{"formula": "K2SiAs2", "sg": "Ibam", "xc": "DFT-PBE", "mean atomic volume [Å^3/atom]": 30.5}